Simulation summary

At the r2SCAN meta-GGA level, ZrNb3C2N2(110) (#123) (slab thickness = 11.1 Å) shows an average nearest-neighbour interatomic distance of 2.171 Å, a geometric slab thickness excluding atomic radii of 9.201 Å and a minimum interatomic distance of 2.072 Å.

According to r2SCAN meta-GGA, Ni3Si(100) (#139) (slab thickness = 8.7 Å) has an average nearest-neighbour interatomic distance of 2.376 Å, a geometric slab thickness excluding atomic radii of 7.082 Å and a minimum interatomic distance of 2.336 Å.

At the DFT (PBEsol) level, MnCo2(010) (#63) (slab thickness = 6.3 Å) shows an average nearest-neighbour interatomic distance of 2.384 Å, a geometric slab thickness excluding atomic radii of 4.840 Å and a minimum interatomic distance of 2.382 Å.

At the HSE06 hybrid DFT level, CuBiSF2(100) (#63) (slab thickness = 5.8 Å) shows an average nearest-neighbour interatomic distance of 2.128 Å, a geometric slab thickness excluding atomic radii of 5.319 Å and a minimum interatomic distance of 2.029 Å.

At the r2SCAN meta-GGA level, YCuP(110) (#109) (slab thickness = 4.1 Å) shows an average nearest-neighbour interatomic distance of 2.439 Å, a geometric slab thickness excluding atomic radii of 2.706 Å and a minimum interatomic distance of 2.249 Å.

At the r2SCAN meta-GGA level, the (001) surface of HfTi4C2N3 (C2/m) (9.7 Å film) shows an average nearest-neighbour interatomic distance of 2.014 Å, a geometric slab thickness excluding atomic radii of 8.812 Å and a minimum interatomic distance of 1.874 Å.

According to DFT (PBEsol), the (100) surface of SrMnSb2 (P4/nmm) (8.7 Å film) (remark: not the ground state) has an average nearest-neighbour interatomic distance of 2.806 Å, a geometric slab thickness excluding atomic radii of 6.467 Å and a minimum interatomic distance of 2.521 Å.

According to DFT (PBEsol), a (10-10) film of LuAgSn (ca. 8 Å thick, outermost silver exchanged for lithium) has an average nearest-neighbour interatomic distance of 2.862 Å, a height difference Δz between the highest and lowest atoms of 7.442 Å and a distance from a substituent to the closest unsubstituted atom of the slab of 2.851 Å.

According to r2SCAN meta-GGA, Y2CuAl3(10-10) (#194) (slab thickness = 9.5 Å) has an average nearest-neighbour interatomic distance of 2.831 Å, a geometric slab thickness excluding atomic radii of 8.120 Å and a minimum interatomic distance of 2.649 Å.

At the DFT (PBEsol) level, a (001) film of Sc2Zr2N3 (film thickness ~11 Å, plane indexed on the ordered lattice, Ti replacing the outermost Zr atoms) shows an average nearest-neighbour interatomic distance of 2.088 Å, a height difference Δz between the highest and lowest atoms of 8.732 Å and a distance from a substituent to the closest unsubstituted atom of the slab of 1.924 Å.

At the r2SCAN meta-GGA level, La6NO5(010) (#12) (slab thickness = 10.9 Å) shows an average nearest-neighbour interatomic distance of 2.470 Å, a geometric slab thickness excluding atomic radii of 9.096 Å and a minimum interatomic distance of 2.392 Å.

According to r2SCAN meta-GGA, MgCu3Zn2(10-10) (#194) (slab thickness = 7.2 Å) has an average nearest-neighbour interatomic distance of 2.473 Å, a geometric slab thickness excluding atomic radii of 5.798 Å and a minimum interatomic distance of 2.406 Å.

At the r2SCAN meta-GGA level, Ba3In2Bi4(010) (#12) (slab thickness = 4.9 Å) shows an average nearest-neighbour interatomic distance of 3.149 Å, a geometric slab thickness excluding atomic radii of 3.084 Å and a minimum interatomic distance of 2.986 Å.

According to r2SCAN meta-GGA, the (110) surface of Sc4TiIr5 (P4/mmm) (4.4 Å film) has an average nearest-neighbour interatomic distance of 2.648 Å, a geometric slab thickness excluding atomic radii of 2.372 Å and a minimum interatomic distance of 2.507 Å.

According to DFT (PBEsol), a (11-20) film of TiVC2 (film thickness ~7 Å, plane indexed on the ordered lattice, Ta replacing the outermost V atoms) has an average nearest-neighbour interatomic distance of 1.951 Å, a height difference Δz between the highest and lowest atoms of 6.207 Å and a distance from a substituent to the closest unsubstituted atom of the slab of 2.117 Å.

At the r2SCAN meta-GGA level, In4GaP4Sb(100) (#44) (slab thickness = 6.3 Å) shows an average nearest-neighbour interatomic distance of 2.524 Å, a geometric slab thickness excluding atomic radii of 5.199 Å and a minimum interatomic distance of 2.364 Å.

According to r2SCAN meta-GGA, the (100) surface of Co2PtNi (I4/mmm) (5.4 Å film) has an average nearest-neighbour interatomic distance of 2.513 Å, a geometric slab thickness excluding atomic radii of 3.626 Å and a minimum interatomic distance of 2.494 Å.

According to HSE06 hybrid DFT, the (11-20) surface of MgZn4S3Te2 (R3m) (8.0 Å film) has an average nearest-neighbour interatomic distance of 2.402 Å, a geometric slab thickness excluding atomic radii of 7.370 Å and a minimum interatomic distance of 2.259 Å.

According to r2SCAN meta-GGA, Sr3Al2Sn2(100) (#71) (slab thickness = 4.5 Å) has an average nearest-neighbour interatomic distance of 2.927 Å, a geometric slab thickness excluding atomic radii of 2.941 Å and a minimum interatomic distance of 2.531 Å.

At the r2SCAN meta-GGA level, ScAuSi(11-20) (#187) (slab thickness = 6.3 Å) shows an average nearest-neighbour interatomic distance of 2.593 Å, a geometric slab thickness excluding atomic radii of 4.530 Å and a minimum interatomic distance of 2.479 Å.

According to HSE06 hybrid DFT, the (010) surface of In3Ga2PAs4 (Cm) (4.2 Å film) has an average nearest-neighbour interatomic distance of 2.434 Å, a geometric slab thickness excluding atomic radii of 2.802 Å and a minimum interatomic distance of 2.332 Å.

According to r2SCAN meta-GGA, SrSn2Te3(010) (#12) (slab thickness = 6.8 Å) has an average nearest-neighbour interatomic distance of 3.173 Å, a geometric slab thickness excluding atomic radii of 4.837 Å and a minimum interatomic distance of 3.089 Å.

At the r²SCAN+rVV10 level, a sheet of MoTe2 (#187) (layer count 2) shows an average nearest-neighbour interatomic distance of 2.719 Å, a height difference Δz between the highest and lowest atoms of 11.44 Å and an average spacing between neighboring layers of 7.849 Å.

At the r2SCAN meta-GGA level, La5Au(110) (#123) (slab thickness = 7.9 Å) shows an average nearest-neighbour interatomic distance of 3.284 Å, a geometric slab thickness excluding atomic radii of 5.273 Å and a minimum interatomic distance of 3.152 Å.